Simulation summary

According to r²SCAN+U, CsNiO₂ in Cmce has a shear modulus of elasticity of 8 GPa and a tensile modulus of 22 GPa.

According to r²SCAN, zirconium silicon sulfide in P4/nmm has a shear modulus of elasticity of 93 GPa and a tensile modulus of 226 GPa.

At the r²SCAN+rVV10 level, Co₂AlRh₃Se₂S₆ in R3̄m shows a shear modulus of elasticity of 48 GPa and a tensile modulus of 124 GPa.

At the r²SCAN+rVV10 level, Bi₉Sb₄As₃ in R3̄m shows a shear modulus of elasticity of 36 GPa and a tensile modulus of 90 GPa.

At the r²SCAN level, La₃YSi₈ in P4̄m2 shows a shear modulus of elasticity of 38 GPa and a tensile modulus of 98 GPa.

At the r²SCAN level, ordered Hg₀.₅Cd₀.₅I₂ in P4̄m2 shows a shear modulus of elasticity of 4 GPa and a tensile modulus of 11 GPa.

At the r²SCAN+U level, LaCr₃O₆ in Cmcm shows a shear modulus of elasticity of 68 GPa and a tensile modulus of 175 GPa.

According to r²SCAN+U, Ni₃PdPt₂O₉ in P3̄ has a shear modulus of elasticity of 81 GPa and a tensile modulus of 214 GPa.

At the r²SCAN level, W₂CuGaAl₄ in P222₁ shows a shear modulus of elasticity of 114 GPa and a tensile modulus of 278 GPa.

According to r²SCAN+U, Ti₁₆O₃₁ in Cm has a shear modulus of elasticity of 96 GPa and a tensile modulus of 247 GPa.

According to r²SCAN, TlCuHfSe₃ in Cmcm has a shear modulus of elasticity of 24 GPa and a tensile modulus of 60 GPa.

According to r²SCAN, Zn2SiO4 in Pmn21 has a shear modulus of elasticity of 37 GPa and a tensile modulus of 99 GPa.

At the r²SCAN level, Si31C33 in P-43m shows a shear modulus of elasticity of 206 GPa and a tensile modulus of 475 GPa.

At the r²SCAN+U level, cesium manganate in Pnma shows a shear modulus of elasticity of 12 GPa and a tensile modulus of 32 GPa.

According to r²SCAN+rVV10, Cs2Tl2PdSn2Te9 in Fmmm has a shear modulus of elasticity of 14 GPa and a tensile modulus of 34 GPa.

According to r²SCAN, BaIr₂P₂ in I4/mmm has a shear modulus of elasticity of 56 GPa and a tensile modulus of 145 GPa.

According to r²SCAN, V₂Mn₃Fe₄Si₃ in P3̄m1 has a shear modulus of elasticity of 163 GPa and a tensile modulus of 405 GPa.

According to GGA-PBEsol, ordered ScSe₀.₅S₀.₅ in P6₃/mmc has a shear modulus of elasticity of 59 GPa and a tensile modulus of 149 GPa.

According to r²SCAN+U, AlVO4 in Cmcm has a shear modulus of elasticity of 76 GPa and a tensile modulus of 188 GPa.

At the r²SCAN level, Bi₄O₄TeCl₂ in I4/mmm shows a shear modulus of elasticity of 33 GPa and a tensile modulus of 83 GPa.

At the GGA-PBEsol level, Ca₂AgN in Cmcm shows a shear modulus of elasticity of 33 GPa and a tensile modulus of 83 GPa.

At the r²SCAN level, Lu3ZrN4 in Cmmm shows a shear modulus of elasticity of 165 GPa and a tensile modulus of 391 GPa.

At the r²SCAN level, LuTaP₂ in P6₃/mmc shows a shear modulus of elasticity of 87 GPa and a tensile modulus of 216 GPa.

According to r²SCAN+rVV10, ordered In₀.₇₅Ga₀.₂₅Se₀.₁₂₅S₀.₈₇₅ in Pm has a shear modulus of elasticity of 22 GPa and a tensile modulus of 55 GPa.